DFT results

Q: What does LDA+U give for Cu2TiSnO6 [Pmm2, No. 25] (remark: not the ground state)?
A: The maximum local spin moment is 0.647 μB.